Formula & Space group & Case & Functional & Remark & Surface energy [J/m2] & lab value \\
\hline
BaPd$_2$SbBi & Pmm2 & (010) surface, 17.1-Å-thick slab & DFT-PBEsol & doubtful: it includes the strain energy of another functional's geometry & 0.80 & - \\
Mo & - & (001) surface, 6.3-Å-thick slab & DFT-PBE & - & 3.19 & Mo (bcc, Im-3m): mean surface energy 2.2 J/m² \\